Computed values

Task: estimate the r²SCAN result for the (011) surface of Pt3Si (space group Pnma, no. 62).
Answer: surface energy γ 1.51 J/m²

Task: estimate the r²SCAN result for the (102) surface of Ga2GeTe (space group I-42d, no. 122).
Answer: surface energy γ 0.63 J/m²